Simulation summary

r2SCAN + transition-state theory with r2SCAN vibrations predicts that the surface W vacancy on C11b WSi2(112) with Si termination (surface atoms displaced to the lowest-energy structure found in the as-cut cell) (remark: this method missed its lab check on pure metals' adatoms; its lowest form is Si vacancy plus W vacancy plus Si adatom; a lower path may exist; may depend on the cell's size; this form of the face wouldn't be stable in equilibrium; an unusually large prefactor, for which the harmonic approximation is untested) has a log10 of the defect's own diffusion coefficient in cm²/s at 300 °C (across [11-1]) of -38.8.